Computed values

We ran GGA-PBEsol on Ru$_{\mathrm{Y}}$ (q = 0) (14-fold site) in Y$_4$RuPt$_3$ [P4/mmm] (32-atom simulation cell, with respect to the elemental phases) and found that its formation energy is 3.54 eV.
We ran r²SCAN on Mg$_3$TaPd$_4$(110) surface [P4/mmm] (film 6.2 angstroms in thickness) and found that its density of states within about 0.2 eV of the Fermi level is 0.476 states/eV per atom.
When Zr substituting for Ta (site 3 of 3) in Ta3TiVC5 [R3m] (1 in 12) is calculated with HSE03 (remark: doubtful: the cells may differ in a second way, such as a distortion that only some of them made, so their differences needn't come from the stated change), the density of states within about 0.4 eV of the Fermi level is 0.255 states/eV per atom.
We ran LDA on Au$_{\mathrm{i}}$ (q = 0) in Ti$_3$AuC [Pm-3m] (40-atom supercell) and found that its density of states within about 0.4 eV of the Fermi level is 0.788 states/eV per atom.
We ran HSE06 on Ba$_2$Sb$_3$AsP$_2$ [P1] and found that its mean distance from Sb to its 2 nearest neighbours is 2.646 Å.
We ran rigid-ion Morse (force field) on MgZrTiO5 [C2/m] and found that its lowest optical phonon at the zone centre (negative if imaginary) is 91.22 cm⁻¹.
We ran HSE06 on Mg$_2$Sn$_5$ [P4/mbm] (remark: doubtful: it includes the strain energy of another functional's geometry) and found that its formation energy is 0.00 eV/atom.
When Al$_{\mathrm{Ga}}$ (site 2 of 3) in In$_2$Ga$_5$Sb$_7$ [I-4m2] (1/10 substitution) is calculated with r²SCAN, the substitution energy is -0.06 eV.
When a neutral Li interstitial in LuAlO3 [Imma] (40-atom cell, from the pure elements) is calculated with HSE06 (remark: doubtful: it includes the strain energy of another functional's geometry), the formation energy is 4.58 eV.
When Ti substituting for W in Co2WSi2 [I4/mmm] (1 in 5) is calculated with BEEF-vdW (remark: doubtful: the average over energy may be far from the value at the Fermi level itself, and can even change the other way), the density of states within about 0.4 eV of the Fermi level is 0.643 states/eV per atom.
When Y$_{\mathrm{Sb}}$ in SnSb$_2$Te$_4$ [R-3m] (1/8 substitution) is calculated with SevenNet-l3i5 (machine-learned potential) (remark: doubtful: it includes the strain energy of another functional's geometry), the substitution energy is -3.01 eV.
When V$_{\mathrm{Ga}}$ (q = 0) in GaAl$_3$P$_2$As$_2$ [R3m] (32-atom supercell) is calculated with r²SCAN, the mean outward shift of the defect site's first shell of neighbours is 0.043 Å and the largest shift of a host atom is 0.050 Å.
We ran GGA-PBEsol on Ba$_2$Au$_5$Ga(100) surface [I4mm] (film 9.8 angstroms in thickness) and found that its surface energy is 0.73 J/m2.
We ran GGA-PBEsol on Mg2YAs2 [P-3m1] and found that its formation energy is -0.88 eV/atom.
When a (010)-oriented RuNiLa2O6 surface [P21/c] (11.3 Å slab) is calculated with r²SCAN+rVV10, the ionization energy is 4.53 eV.
We ran MACE-MPA-0 (machine-learned potential) on HfTiNb4Ga6 [C2/m] and found that its bulk modulus is 147 GPa.
We ran MACE-MPA-0 (machine-learned potential) on Ti$_4$Ir$_3$ [P-1] (remark: doubtful) and found that its volume is 15.1 Å³/atom.
When Pd$_7$InSb$_2$As$_2$ [C2/m] is calculated with GGA-PBEsol (remark: doubtful: it relaxed to a cell whose proportions differ from the given one's by over 8%), the computed band gap is 0.00 eV.
We ran r²SCAN on ZnInNO(010) surface [Pmc2$_1$] (film 11.6 angstroms in thickness) and found that its ionization energy is 5.56 eV.
When LaPd4Se2 [P42/mnm] is calculated with optB88-vdW, the density of states within about 0.4 eV of the Fermi level is 0.524 states/eV per atom.
When Pt$_{\mathrm{Ru}}$ in SrRuIrSi$_2$ [I-4m2] (1/5 substitution) is calculated with r²SCAN, the lattice constant a is 4.163 Å, the lattice constant c is 10.41 Å, the mean distance from the doped site to its 4 nearest neighbours is 2.455 Å and the change in volume per atom is -0.257 %.
When Zr$_3$CuAl$_3$Si$_2$ [P-62m] is calculated with GGA-PBEsol, the elastic constant C33 is 217.2 GPa, the elastic constant C44 is 113.1 GPa, the Poisson's ratio (Hill average) is 0.254, the longitudinal speed of sound in a polycrystal is 6.736 km/s, the transverse speed of sound in a polycrystal is 3.870 km/s and the elastic Debye temperature is 504.7 K.
We ran r²SCAN on Ga3Se4 [P-43m] and found that its density of states within about 0.4 eV of the Fermi level is 0.374 states/eV per atom.
We ran LDA on the (11-20) surface of GaAlBi2 [R3m] (4.5 Å film) and found that its electron affinity is 3.72 eV.